Calculated properties

Crystal & Space group & Method & Remark & Result \\
\hline
Rb2NbI5Cl & I4mm & r2SCAN+rVV10 & - & mean spins with what they induce (Nb) 1 μB \\
MnIn2F6 & P-1 & r2SCAN+U & Some of its fitted couplings may be false, so none of these values can be relied on & mean spins with what they induce (Mn) 5 μB \\
Ag2MnBr6 & Pnnm & r2SCAN meta-GGA & - & mean spins with what they induce (Mn) 3.04 μB \\
AgP2O6 & Cmcm & r2SCAN meta-GGA & - & mean spins with what they induce (Ag) 0.90 μB \\
CsKEu2Sb2 & P4mm & r2SCAN+U & - & mean spins with what they induce (Eu) 6.95 μB \\
CaInMoF6 & P-31c & r2SCAN+U & - & mean spins with what they induce (Mo) 3 μB \\
Y2Co2SiC & Immm & r2SCAN meta-GGA & With all its spins parallel, the crystal lies 34 meV per spin above this order in r2SCAN, which is far less than in the model. So its spins don't follow the model, and none of these values can be relied on & mean spins with what they induce (Co) 0.70 μB \\
Ca2LaPd & Pnma & r2SCAN meta-GGA & - & mean spins with what they induce (La) 0.62 μB \\
CoNiZn4 & Cmmm & r2SCAN meta-GGA & With all its spins parallel, the crystal lies 2.5 meV per spin above this order in r2SCAN, which is far less than in the model. So its spins don't follow the model, and none of these values can be relied on & mean spins with what they induce (Co) 0.73 μB \\
KGdS2 & R-3m & r2SCAN+rVV10 & - & mean spins with what they induce (Gd) 7 μB \\
BaNiRuAs2 & I-4m2 & r2SCAN meta-GGA & - & mean spins with what they induce (Ni) 0.52 μB \\
Rh2Pt5 & C2/m & r2SCAN meta-GGA & - & mean spins with what they induce (Rh) 1.02 μB \\